Simulation summary

compound  case  functional  remark  result
clean α-Al$_{2}$O$_{3}$(0001) surface  surface Al atom (bonded to 3 O, and to O of the adsorbate; 0.2 Å above the adsorbate-free surface's top heavy atom) beside reacted SiMe3(OMe) (split into C3H9OSi (on Al and O) and CH3 (on Al)), adsorption density 0.73 nm⁻²  r²SCAN ΔSCF on r²SCAN+rVV10 geometries  its lab check passed, but had no case like this; other products may be lower  core-level Al 2p3/2 binding-energy shift (relative to the substrate's own line) -0.17 eV; initial-state part of the Al 2p3/2 shift (relative to the substrate's own line) -0.53 eV; final-state (screening) part of the Al 2p3/2 shift (relative to the substrate's own line) 0.36 eV
clean Ru(0001) surface  C atom (in CO; bonded to O, and to Ru of the surface) of reacted COS (split into CO (on Ru) and S (on Ru)), adsorption density 0.99 nm⁻²  r²SCAN+rVV10  other products may be lower  bond length C-O 1.15 Å; bond length C-Ru (to the surface) 1.88 Å; height above the adsorbate-free surface's top heavy atom 2.0 Å
gas-phase DEA reaction CuF(NH$_{2}$) + e⁻ → Cu(NH$_{2}$) + F⁻  -  PBE0-D3(BJ)//ωB97X-D3(BJ)  not checked against measurements; the double hybrid and the other functionals disagree  thermochemical threshold energy at 0 K 1.06 eV
amorphous InGaZnO4 (cooled at 3 K/ps)  O atom (bonded to 2 Ga and 1 Zn; 2.58 Å from the defect) at an O vacancy holding one H (charge -1; as H on metal; the missing O was bonded to 2 Ga and 1 Zn; nearest metals Ga at 1.6 Å, Zn at 1.7 Å, Ga at 2.1 Å, Ga at 3.1 Å and Zn at 3.5 Å)  r2SCAN  not checked against measurements; a learned potential made the glass; it may ionize in a larger cell; metals trap two of the electrons, and in HSE06 such forms are almost never as stable as charge +1; without the cell's charged background, about 0.2 eV higher per unit of positive charge; with the core hole its sign may differ  initial-state O 1s binding-energy shift (relative to its element's mean in the defect-free film) -0.07 eV; initial-state O 1s binding-energy shift (relative to the same atom without the defect) 0.13 eV